DFT results

| compound | space group | functional | absorption of a small sphere in water (400 to 700 nm) [μm²/μm³] | absorption of a small sphere in water (700 to 1350 nm) [μm²/μm³] |
|---|---|---|---|---|
| monoclinic FrPtP | P2$_1$/c | r²SCAN+rVV10 | 18 | 5.4 |
| rhombohedral ScMgB | R$\bar{3}$m | r2SCAN meta-GGA | 25 | 5.6 |
| LaScRuO6 | P312 | r2SCAN meta-GGA | 14 | 2.0 |
| monoclinic La$_6$As$_2$PS$_3$ | C2/m | r²SCAN+rVV10 | 9.3 | 24 |
| orthorhombic CaPdAl$_2$ | Cmcm | r2SCAN meta-GGA | 21 | 6.7 |
| Sr2Ni5Ge4 | C2/m | r2SCAN meta-GGA | 25 | 6.7 |
| HfTiGe2Sb2 | P4mm | r2SCAN meta-GGA | 8.7 | 4.8 |
| orthorhombic Y$_4$AuGe$_8$ | Pmm2 | r2SCAN meta-GGA | 15 | 4.6 |
| tetragonal MoRh$_2$Cu | I4/mmm | r2SCAN meta-GGA | 6.4 | 3.1 |
| tetragonal Zr$_5$Nb$_2$ | I4/mmm | r2SCAN meta-GGA | 16 | 4.2 |
| orthorhombic Ba$_8$IrPt$_2$Au | Cmmm | r2SCAN meta-GGA | 30 | 7.7 |
| tetragonal Cu$_2$FeO$_4$ | I4$_1$/amd | r²SCAN+U | 7.3 | 4.7 |
| monoclinic La$_2$Cu$_7$In$_3$ | P2/m | r2SCAN meta-GGA | 23 | 5.3 |
| tetragonal MnPt$_5$Cu$_2$ | I4/mmm | r2SCAN meta-GGA | 13 | 3.3 |
| VRhPt2 | P4/mmm | r2SCAN meta-GGA | 7.8 | 3.1 |
| hexagonal CaPt$_4$Ga$_6$ | P$\bar{6}$m2 | r2SCAN meta-GGA | 22 | 3.3 |
| tetragonal Ca$_2$Zn$_3$Ga$_5$ | P$\bar{4}$m2 | r2SCAN meta-GGA | 11 | 5.5 |
| V2Rh3Ir3 | Pm | r2SCAN meta-GGA | 5.3 | 2.1 |
| hexagonal HfAuGa | P$\bar{6}$m2 | r2SCAN meta-GGA | 11 | 3.3 |
| tetragonal ScNi$_9$Ge$_2$ | P4/mmm | r2SCAN meta-GGA | 16 | 3.0 |
| hexagonal RuRh | P$\bar{6}$m2 | r2SCAN meta-GGA | 6.0 | 2.1 |
| tetragonal GdFe$_2$B$_2$ | I4/mmm | r2SCAN meta-GGA | 15 | 5.4 |
| tetragonal HfPt$_6$Al | P4/mmm | r2SCAN meta-GGA | 8.6 | 2.8 |
| hexagonal Y$_2$Ni$_3$Ge | P6$_3$/mmc | r2SCAN meta-GGA | 15 | 4.7 |